## cubic KCl(100) on a tetragonal HgI2(001) substrate, fit 2
r2SCAN+rVV10 results
W_sep: 0.147 J m⁻²
minimum distance across the interface d_min: 3.58 Å
dipole-induced potential shift at the interface: -0.0647 eV

## zinc-blende AlSb(110) on a chalcopyrite CuAlTe2(110) substrate
r2SCAN+rVV10 results
W_sep: 1.23 J m⁻²
minimum distance across the interface d_min: 2.51 Å
dipole-induced potential shift at the interface: -0.0114 eV

## hexagonal Mg(10-11) on an anti-ThCr2Si2-type Gd2BiO2(101) substrate, fit 4
r2SCAN+rVV10 results
W_sep: 1.21 J m⁻²
minimum distance across the interface d_min: 2.02 Å
contact potential difference: 0.165 eV

## Fm-3m Pt(100) on I4/mmm ZrAl3(001), fit 2
r2SCAN+rVV10 results
W_sep: 5.48 J m⁻²
minimum distance across the interface d_min: 2.37 Å
contact potential difference: 1.56 eV

## cubic BaSe(100) on a cubic CsPbF3(100) substrate, fit 3
r2SCAN+rVV10 results
W_sep: 0.483 J m⁻²
minimum distance across the interface d_min: 2.60 Å
dipole-induced potential shift at the interface: 1.34 eV

## Pt(001) bonded to MgAl2O4(001)
r2SCAN+rVV10 results
remark: this method failed a lab check: a work of adhesion's change between two substrates
W_sep: 1.05 J m⁻²
adhesion energy Wad (capped at twice the metal's surface energy): 1.05 J m⁻²
wetting angle: 125 deg

## Zr(0001) on LiF(110) (rock salt structure)
r2SCAN+rVV10 results
remark: this method failed a lab check: a work of adhesion's change between two substrates
W_sep: 0.810 J m⁻²
adhesion energy Wad (capped at twice the metal's surface energy): 0.807 J m⁻²
wetting angle: 126 deg

## P-31m Li2ZrF6(20-21) on Pnna GeAsSe(001)
r2SCAN+rVV10 results
W_sep: 0.129 J m⁻²
minimum distance across the interface d_min: 2.86 Å
dipole-induced potential shift at the interface: -0.0685 eV

## Pm-3m ScPt(110) on R-3c InF3(10-11)
r2SCAN+rVV10 results
remark: this method failed a lab check: work of separation
W_sep: 2.78 J m⁻²

## orthorhombic ScAlN2(100) [wurtzite (11-20)] on a cubic InSb(110) substrate
r2SCAN+rVV10 results
W_sep: 0.807 J m⁻²
minimum distance across the interface d_min: 2.11 Å
dipole-induced potential shift at the interface: -2.28 eV

## hexagonal Nb3Te4(10-10) on a TiO2(101) [I4_1/amd] substrate
r2SCAN+rVV10 results
remark: this method failed a lab check: work of separation
W_sep: 1.23 J m⁻²

## orthorhombic perovskite NaMgF3(101) on a cubic SrN2O6(100) substrate
r2SCAN+rVV10 results
W_sep: 0.636 J m⁻²
minimum distance across the interface d_min: 2.12 Å
dipole-induced potential shift at the interface: -0.794 eV

## cubic NbC(100) on a tetragonal Sr4P2O(001) substrate
r2SCAN+rVV10 results
remark: this method failed a lab check: work of separation
W_sep: 0.793 J m⁻²

## bcc Cs(110) on a cubic LiZn(110) substrate, fit 3
r2SCAN+rVV10 results
W_sep: 0.638 J m⁻²
minimum distance across the interface d_min: 3.34 Å
contact potential difference: -1.69 eV

## monoclinic Ta2O5(100) on an orthorhombic Te2SO7(110) substrate
r2SCAN+rVV10 results
W_sep: 0.997 J m⁻²
minimum distance across the interface d_min: 1.98 Å
dipole-induced potential shift at the interface: -0.187 eV

## R-3m ScAlCO(01-12) on P213 RuSi(100)
r2SCAN+rVV10 results
W_sep: 1.65 J m⁻²
minimum distance across the interface d_min: 1.77 Å
dipole-induced potential shift at the interface: -1.16 eV